[r²SCAN] CrIn36Mg3N40 [No. 6], spin polarization neglected: formation energy from the elements = -0.14 eV atom⁻¹
[r2SCAN+U] V2Y2Si3O12 [No. 142]: formation energy from the elements = -3.21 eV atom⁻¹
[r2SCAN+rVV10] Tb3AsSe3 [I4132]: formation energy from the elements = -2.08 eV atom⁻¹
[r²SCAN] CoPt3 [Pm-3m]: formation energy from the elements = -0.13 eV atom⁻¹
[r²SCAN] NiTaSb2 [No. 62]: formation energy from the elements = -0.09 eV atom⁻¹
[r²SCAN] ScCaBO4 [No. 62]: formation energy from the elements = -3.28 eV atom⁻¹
[r²SCAN] Al2BeSiO6 [No. 14]: formation energy from the elements = -3.12 eV atom⁻¹
[r2SCAN+rVV10] SnHgCs2Te4 [No. 121]: formation energy from the elements = -0.73 eV atom⁻¹
[HSEsol] V2ZnO6 [No. 12]: formation energy from the elements = -2.25 eV atom⁻¹
[r²SCAN] Ti3CsO6 [No. 71]: formation energy from the elements = -3.14 eV atom⁻¹
[r2SCAN+rVV10] ZrBr3 [No. 193]: formation energy from the elements = -1.58 eV atom⁻¹; vs measured: formation enthalpy -636 kJ/mol, or -1.648 eV/atom (hexagonal, 298 K)
[r2SCAN+rVV10] MgZnGa2Al2Te2Se6 [Cmm2]: formation energy from the elements = -0.84 eV atom⁻¹